Calculated properties

r²SCAN run on Mg on the Si site at the (011) twin boundary in C54 TiSi2, substitutional on the Si sublattice, 1.1 Å from the grain-boundary plane, coverage 1 atom per 1.13 nm², cell with a shortest and c longest (remark: not checked against measurements) finished: E_seg vs. substitutional solute in bulk TiSi2 (E_seg < 0: segregation favored) = 0.03 eV